{"compound": "clean (0001) surface of ruthenium", "system": "reaction Ru(EtCp)2 → C14H17Ru* + H* (by C-H scission; Ru(EtCp)2 = bis(ethylcyclopentadienyl)ruthenium) at a full inhibitor layer of pinacolborane (bound by HBpin → BC6H12O2* + ½ H2; 2.5 per nm²), less one molecule per cell,, surface cell area 1.57 nm², p = 10 Pa", "method": "transition-state theory on r²SCAN+rVV10", "remark": "not checked against measurements; a spectator ligand has slipped on or left its metal; an unconfirmed saddle; assumes that the H is carried off; with estimated vibrations", "log10 of the net rate per site in s⁻¹, ignoring competing reactions (150 °C)": 4.2, "log10 of the net rate per site in s⁻¹, ignoring competing reactions (250 °C)": 4.1, "log10 of the net rate per site in s⁻¹, ignoring competing reactions (350 °C)": 4.0}
{"compound": "amorphous Si₃N₄ with 4.3×10¹⁴ cm⁻² NH₂ and 4.3×10¹⁴ cm⁻² NH", "system": "reaction N-H* + HfCl4 → N-HfCl3* + HCl at a full inhibitor layer of pinacolborane (bound by HBpin + H* → BC6H12O2* + H2; 1.7 per nm²), less one molecule per cell,, surface cell area 1.16 nm², p = 10 Pa", "method": "transition-state theory on optB88-vdW//r²SCAN+rVV10", "remark": "not checked against measurements; its edge-sharing tetrahedra may be unusually reactive; one patch of a glass that a learned potential made; the slab has a lower form; with estimated vibrations", "Arrhenius activation energy of the reaction from the adsorbed state (250 °C) [eV]": 0.83, "log10 of the rate constant of the reaction from the adsorbed state in s⁻¹ (250 °C)": 5.1, "log10 of the reverse rate constant in s⁻¹ (250 °C)": 10.9, "Arrhenius activation energy of desorption of the gaseous product (250 °C) [eV]": 0.55, "log10 of the rate constant of desorption of the gaseous product in s⁻¹ (250 °C)": 10.5, "log10 of the reaction probability per collision (250 °C)": 0.0}
{"compound": "wurtzite CoO(0001) with 5.7 bridging OH per nm² (a model of cobalt's native oxide)", "system": "reaction Ru(tmm)(CO)3 → C7H5O3Ru* + H* (by C-H scission, and then H2O leaves to the gas; Ru(tmm)(CO)3 = tricarbonyl(trimethylenemethane)ruthenium) at a full inhibitor layer of 3-hexyne (bound by hexyne + H* → C6H11*; 2.8 per nm²), 1.40 nm² cell", "method": "optB88-vdW//r²SCAN+rVV10", "remark": "not checked against measurements; this method nearly closes the oxide's gap", "reaction energy (from the separated reactants to the adsorbed products) [eV]": 1.93, "reaction energy (from the separated reactants to the separated products) [eV]": 2.99}
{"compound": "hydroxylated monoclinic HfO₂(-111) slab with a terminal OH density of 2.3 nm⁻² and a bridging OH density of 2.3 nm⁻²", "system": "reaction O-[C3H9Si]* + Hf(NMe2)4 → O-Hf(NMe2)3* + [C3H9Si]NMe2 (Hf(NMe2)4 = tetrakis(dimethylamido)hafnium) at a full inhibitor layer of (dimethylamino)trimethylsilane (bound by SiMe3(NMe2) + H* → SiC3H9* + C2H7N; 3.1 per nm²), less one molecule per cell,, 1.31 nm² surface unit cell", "method": "optB88-vdW//r²SCAN+rVV10", "remark": "not checked against measurements; the reference layer relaxed to a lower form", "reaction energy (from the separated reactants to the adsorbed products) [eV]": -0.15, "reaction energy (from the separated reactants to the separated products) [eV]": -1.58}
{"compound": "disordered RuO2 layer on Ru(0001), with 3.8 OH per nm² (a model of ruthenium's native oxide)", "system": "reaction [C6H6N]* + MoCl5 → Cl* + [C6H6N]MoCl4 at a full inhibitor layer of aniline (bound by aniline + OH* → C6H6N* + H2O; 3.8 per nm²), 1.57 nm² cell, gas at 10 Pa", "method": "transition-state theory on optB88-vdW//r²SCAN+rVV10", "remark": "not checked against measurements; a structure isn't fully relaxed; from a constrained structure, not a true saddle; its electronic state is in doubt; one patch of a glass that a learned potential made; the adsorbed precursor is ionized, so this holds only at about one per cell; with estimated vibrations", "log10 of the net rate per site in s⁻¹, ignoring competing reactions (250 °C)": -3.3, "log10 of the net rate per site in s⁻¹, ignoring competing reactions (400 °C)": -3.0, "log10 of the net rate per site in s⁻¹, ignoring competing reactions (550 °C)": -2.8}
{"compound": "clean (110) surface of tungsten", "system": "reaction [C6H5N]H* + Hf(NMe2)4 → [C6H5N]Hf(NMe2)3* + HNMe2 (Hf(NMe2)4 = tetrakis(dimethylamido)hafnium) at a full inhibitor layer of aniline (bound by aniline → C6H6N* + ½ H2; 2.7 per nm²), surface cell area 1.48 nm², p = 10 Pa", "method": "transition-state theory on optB88-vdW//r²SCAN+rVV10", "remark": "not checked against measurements; with estimated vibrations", "log10 of the net rate per site in s⁻¹, ignoring competing reactions (150 °C)": -5.3, "log10 of the net rate per site in s⁻¹, ignoring competing reactions (250 °C)": -5.6, "log10 of the net rate per site in s⁻¹, ignoring competing reactions (350 °C)": -5.7}
{"compound": "bare Co(0001)", "system": "reaction Ru(chd)(CO)3 → Ru(chd)(CO)2* + CO* (Ru(chd)(CO)3 = tricarbonyl(1,3-cyclohexadiene)ruthenium), 0.84 nm² cell", "method": "r²SCAN+rVV10", "remark": "a structure isn't fully relaxed", "Ru-C distance at the transition state (a bond that the reaction breaks) [Å]": 2.76, "lower bound on the transition state's imaginary frequency [cm-1]": 33}
{"compound": "bare Mo(110)", "system": "reaction MoF6 → MoF5* + F* at a full inhibitor layer of acetylacetone (enol) (bound by Hacac → C5H7O2* + ½ H2; 3.3 per nm²), 1.54 nm² cell", "method": "rev-vdW-DF2//r²SCAN+rVV10", "remark": "not checked against measurements; a product has no bond to the surface, and might desorb", "reaction energy (from the separated reactants to the adsorbed products) [eV]": -1.15}
{"compound": "bare TiN(100)", "system": "reaction [C6H5N]H* + Y(MeCp)3 → [C6H5N]Y(MeCp)2* + MeCpH (Y(MeCp)3 = tris(methylcyclopentadienyl)yttrium) at a full inhibitor layer of aniline (bound by aniline → C6H6N* + ½ H2; 4.5 per nm²), 1.78 nm² cell", "method": "optB88-vdW//r²SCAN+rVV10", "remark": "not checked against measurements; from a constrained structure, not a true saddle", "transition-state energy (relative to the separated reactants) [eV]": 4.89, "activation barrier (from the adsorbed state) [eV]": 5.65}
{"compound": "bare cubic TaN(100), distorted", "system": "dichlorobis(cyclopentadienyl)hafnium adsorbed, 1.54 nm² cell, gas at 10 Pa", "method": "transition-state theory on rev-vdW-DF2//r²SCAN+rVV10", "remark": "not checked against measurements; a structure isn't fully relaxed; its electronic state is in doubt; the ideal slab's distortion is peculiar to this cell", "log10 of the equilibrium fractional coverage by the intact molecule, ignoring reactions (250 °C)": 0.0}
{"compound": "hydroxylated wurtzite ZnO(0001), with 5.6 bridging OH per nm²", "system": "reaction C6H6N* + H* → aniline at a full inhibitor layer of aniline (bound by aniline + OH* → C6H6N* + H2O; 4.9 per nm²), 1.44 nm² cell", "method": "transition-state theory on r²SCAN+rVV10", "remark": "this method missed its lab check on layers' densities and losses; the polar slab has an unscreened field", "log10 of the reverse rate constant in s⁻¹ (250 °C)": 5.9, "Arrhenius activation energy of desorption of the gaseous product (250 °C) [eV]": 0.80, "log10 of the prefactor of desorption of the gaseous product in s⁻¹ (250 °C)": 17.8, "log10 of the rate constant of desorption of the gaseous product in s⁻¹ (250 °C)": 10.1}
{"compound": "amorphous MoO3 with 4.1 OH per nm² (a model of molybdenum's native oxide), carrying the product of O-H* + MoCl5 → O-MoCl4* + HCl (with that O pulled off the surface)", "system": "reaction MoOCl4* + H2 → MoHOCl3* + HCl, surface cell area 1.46 nm², p = 10 Pa", "method": "transition-state theory on HSE06-D3(BJ)//r²SCAN+rVV10", "remark": "not checked against measurements; an approximate top, which may be no true saddle; one patch of a glass that a learned potential made; the precursor's own reaction is doubtful; with estimated vibrations", "log10 of the reaction probability per collision (250 °C)": -15.1}
{"compound": "clean (111) surface of copper", "system": "reaction SiH3(NSi2H6) → SiH3* + NSi2H6* at a full inhibitor layer of butanethiol (bound by BuSH → C4H9S* + ½ H2; 6.1 per nm²), surface cell area 1.48 nm², p = 10 Pa", "method": "transition-state theory on optB88-vdW//r²SCAN+rVV10", "remark": "not checked against measurements; an inhibitor lifts off the surface, over an unknown barrier; from a constrained structure, not a true saddle; includes a rearrangement of the surface; the final products' energy is unknown; the inhibitors move aside, over an unknown barrier; with estimated vibrations", "log10 of the net rate per site in s⁻¹, ignoring competing reactions (150 °C)": -40.6, "log10 of the net rate per site in s⁻¹, ignoring competing reactions (250 °C)": -33.2, "log10 of the net rate per site in s⁻¹, ignoring competing reactions (350 °C)": -28.2}
{"compound": "4H-SiC(0001), with one H on each top Si atom", "system": "reaction Si-H* + Hf(MeCp)2Me(OMe) → Si-Hf(MeCp)2(OMe)* + CH4 (Hf(MeCp)2Me(OMe) = methoxo(methyl)bis(methylcyclopentadienyl)hafnium), 0.98 nm² cell, gas at 10 Pa", "method": "transition-state theory on HSE06-D3(BJ)//r²SCAN+rVV10", "remark": "r2SCAN+rVV10 missed its lab check on sticking probabilities; a lower path may exist; on the hexagonally stacked one of this polytype's two terraces", "log10 of the net rate per site in s⁻¹, ignoring competing reactions (150 °C)": -22.5, "log10 of the net rate per site in s⁻¹, ignoring competing reactions (250 °C)": -18.7, "log10 of the net rate per site in s⁻¹, ignoring competing reactions (350 °C)": -16.1, "log10 of the net rate per site in s⁻¹, ignoring competing reactions (450 °C)": -14.2}
{"compound": "H-terminated Si₀.₅Ge₀.₅(100)-(2×1) (one H per dimer atom)", "system": "reaction Si-H* + B2H6 → Si-B2H5* + H2, 1.22 nm² surface unit cell", "method": "r²SCAN+rVV10", "remark": "this method missed its lab check on barriers; an approximate top, which may be no true saddle; one random arrangement of the alloy", "activation barrier (from the adsorbed state) [eV]": 1.61, "transition-state energy (relative to the separated reactants) [eV]": 1.41}
{"compound": "a-Al₂O₃ (7.2 OH/nm²)", "system": "MoO2Cl2 adsorbed on a full inhibitor layer of pinacolborane (bound by HBpin + H* → BC6H12O2* + H2; 2.7 per nm²), less one molecule per cell,, 1.11 nm² surface unit cell", "method": "transition-state theory on r²SCAN+rVV10", "remark": "not checked against measurements; one patch of a glass that a learned potential made; the slab has a lower form; with estimated vibrations", "Arrhenius activation energy of molecular desorption (400 °C) [eV]": 1.46, "log10 of the prefactor of molecular desorption in s⁻¹ (400 °C)": 18.4, "log10 of the rate constant of molecular desorption in s⁻¹ (250 °C)": 4.2, "log10 of the rate constant of molecular desorption in s⁻¹ (400 °C)": 7.4, "log10 of the rate constant of molecular desorption in s⁻¹ (550 °C)": 9.4}
{"compound": "GaN(0001) with 75% of the surface Ga atoms bearing OH and 25% bearing H₂O", "system": "MoCl5 adsorbed, 1.05 nm² surface unit cell", "method": "transition-state theory on optB88-vdW//r²SCAN+rVV10", "remark": "not checked against measurements; a lower, reacted state exists; includes a surface proton's move; the polar slab has an unscreened field; the slab has a lower form", "Arrhenius activation energy of molecular desorption (250 °C) [eV]": 1.82, "log10 of the rate constant of molecular desorption in s⁻¹ (150 °C)": -1.9, "log10 of the rate constant of molecular desorption in s⁻¹ (250 °C)": 2.3, "log10 of the rate constant of molecular desorption in s⁻¹ (350 °C)": 5.1, "log10 of the rate constant of molecular desorption in s⁻¹ (450 °C)": 7.1}
{"compound": "a-SiO₂ (4.1 OH/nm²)", "system": "reaction O-H* + Co(iPr-amd)2 → O-Co(iPr-amd)* + HiPr-amd (Co(iPr-amd)2 = bis(N,N'-diisopropylacetamidinato)cobalt) at a full inhibitor layer of (dimethylamino)trimethylsilane (bound by SiMe3(NMe2) + H* → SiC3H9* + C2H7N; 2.8 per nm²), less one molecule per cell,, 1.45 nm² surface unit cell", "method": "rev-vdW-DF2//r²SCAN+rVV10", "remark": "not checked against measurements; one patch of a glass that a learned potential made; the slab has a lower form", "transition-state energy (relative to the separated reactants) [eV]": -0.16, "activation barrier (from the adsorbed state) [eV]": 0.60, "shift of the transition-state energy by the inhibitor (inhibited less uninhibited surface, each at its best site) [eV]": 0.59, "reaction energy (from the separated reactants to the adsorbed products) [eV]": -0.78, "reaction energy (from the separated reactants to the separated products) [eV]": 0.10}
{"compound": "clean C54-TiSi₂(001)", "system": "reaction Hf(MeCp)2Me(OMe) → Hf(MeCp)2(OMe)* + Me* (Hf(MeCp)2Me(OMe) = methoxo(methyl)bis(methylcyclopentadienyl)hafnium), 1.57 nm² surface unit cell", "method": "r²SCAN+rVV10", "remark": "not checked against measurements; other bonds change too; the slab has a lower form", "reaction energy (from the separated reactants to the adsorbed products) [eV]": -2.63}
{"compound": "hydroxylated monoclinic ZrO₂(-111) with 4.5 bridging OH nm⁻²", "system": "reaction Ru(acac)2(CO)2 → RuC12H14O6* (in which its C bonds to the surface's O; Ru(acac)2(CO)2 = bis(acetylacetonato)dicarbonylruthenium), surface cell area 1.33 nm², p = 10 Pa", "method": "transition-state theory on optB88-vdW//r²SCAN+rVV10", "remark": "r2SCAN+rVV10 missed its lab check on sticking probabilities; crowded by its periodic images; includes a rearrangement of the surface; the adsorbed molecule has a nearly broken bond; the saddle may be that of another motion; with estimated vibrations", "log10 of the rate constant of the reaction from the adsorbed state in s⁻¹ (250 °C)": -13.4}
{"compound": "Si(100)-(2×1), with one H on each dimer atom, carrying the product of Si-H* + Ru(dmpd)2 → Si-Ru(dmpd)* + Hdmpd (with further changes of bonds)", "system": "H2 adsorbed, 1.18 nm² surface unit cell", "method": "HSE06-D3(BJ)//r²SCAN+rVV10", "remark": "not checked against measurements; includes a rearrangement of the surface; the precursor's own reaction is doubtful", "molecular adsorption energy (negative if bound) [eV]": -0.19}
{"compound": "Mo(110), with half a layer of O in threefold hollows (2×1) versus amorphous HfO2 with 6.7 OH per nm²", "system": "initial uptake of MoO2Cl2 with no inhibitor, precursor at 10 Pa", "method": "transition-state theory on optB88-vdW//r²SCAN+rVV10 (no better than guessing on published processes)", "remark": "r2SCAN+rVV10 missed its lab check on sticking probabilities; first steps on ideal surfaces, not a film's selectivity; one patch of a glass that a learned potential made; the limits are for a further step that takes 1 s or no time; this approach missed its lab check on selectivity; uptake on O-covered Mo may be too high", "lower limit of log10 of the uptake rate on O-covered Mo over that on HfO2 (550 °C)": -4.0, "upper limit of log10 of the uptake rate on O-covered Mo over that on HfO2 (550 °C)": 0.1}
{"compound": "clean (111) surface of platinum", "system": "reaction MoO2Cl2 → MoO2Cl* + Cl* at a full inhibitor layer of butylphosphonic acid (bound by BuPO3H2 → PC4H10O3* + ½ H2; 4.8 per nm²), surface cell area 1.67 nm², p = 10 Pa", "method": "transition-state theory on rev-vdW-DF2//r²SCAN+rVV10", "remark": "not checked against measurements; from a constrained structure, not a true saddle; the product can fall back, so it assumes a further step that takes 1 s; the top may be a constrained point on the way into the layer; with estimated vibrations", "log10 of the net rate per site in s⁻¹, ignoring competing reactions (250 °C)": -16.6, "log10 of the net rate per site in s⁻¹, ignoring competing reactions (400 °C)": -15.8, "log10 of the net rate per site in s⁻¹, ignoring competing reactions (550 °C)": -15.2}